DFT results

* Ag substituting for one Si atom at a depth of 4.5 Å in Si-terminated CoSi2(111): rev-vdW-DF2 vertical offset of Ag above the highest atoms of the clean substrate -4.50 Å, Ag displacement from the ideal lattice site 0.04 Å, nearest Ag–Co separation 2.43 Å, nearest Ag–Si separation 2.72 Å, QTAIM charge of Ag -0.16 e, maximum host-atom displacement 0.15 Å
* Ag in place of one Al atom in the top plane of the Al-terminated Al3Ta(110) surface: rev-vdW-DF2 vertical offset of Ag above the highest atoms of the clean substrate 0.14 Å, Ag displacement from the ideal lattice site 0.14 Å, nearest Ag–Al separation 2.68 Å, nearest Ag–Ta separation 2.96 Å, QTAIM charge of Ag -0.93 e, maximum host-atom displacement 0.07 Å
* Ag_Pd defect 1.9 Å below the Pd(100) surface: rev-vdW-DF2 vertical offset of Ag above the highest atoms of the clean substrate -1.90 Å, Ag displacement from the ideal lattice site 0.03 Å, nearest Ag–Pd separation 2.77 Å, QTAIM charge of Ag 0.14 e, maximum host-atom displacement 0.05 Å
* Ag_Ni in NiSi(111) (Ni/Si-terminated, site depth 0.5 Å), axes b < a < c: rev-vdW-DF2 vertical offset of Ag above the highest atoms of the clean substrate -0.13 Å, Ag displacement from the ideal lattice site 0.43 Å, nearest Ag–Si separation 2.55 Å, nearest Ag–Ni separation 2.67 Å, QTAIM charge of Ag -0.17 e, maximum host-atom displacement 0.79 Å
* one silver atom substituting for nickel in the uppermost plane of the nickel-terminated (100) face of delta-Ni2Si, axes b < a < c: rev-vdW-DF2 vertical offset of Ag above the highest atoms of the clean substrate 0.45 Å, Ag displacement from the ideal lattice site 0.45 Å, nearest Ag–Si separation 2.52 Å, nearest Ag–Ni separation 2.69 Å, QTAIM charge of Ag -0.07 e, maximum host-atom displacement 0.17 Å
* Ag_Si defect 0.6 Å beneath the Co/Si-terminated (100) surface of CoSi, Ag relaxes off the site: rev-vdW-DF2 vertical offset of Ag above the highest atoms of the clean substrate 0.79 Å, Ag displacement from the ideal lattice site 1.44 Å, nearest Ag–Co separation 2.47 Å, nearest Ag–Si separation 2.68 Å, QTAIM charge of Ag -0.07 e, maximum host-atom displacement 0.13 Å
* Ag_Ta defect 4.6 Å below the Ta(110) surface: rev-vdW-DF2 vertical offset of Ag above the highest atoms of the clean substrate -4.58 Å, Ag displacement from the ideal lattice site 0.00 Å, nearest Ag–Ta separation 2.91 Å, QTAIM charge of Ag -0.94 e, maximum host-atom displacement 0.05 Å
* Ag in place of one Al atom 1.1 Å below the Al-terminated Al3Ti(110) surface: rev-vdW-DF2 vertical offset of Ag above the highest atoms of the clean substrate -1.00 Å, Ag displacement from the ideal lattice site 0.11 Å, nearest Ag–Al separation 2.71 Å, nearest Ag–Ti separation 2.82 Å, QTAIM charge of Ag -1.20 e, maximum host-atom displacement 0.10 Å